DFT results

r2SCAN+rVV10 gives CsY(SeO3)Cl2 [P21/c] a heat of formation of -2.29 eV per atom.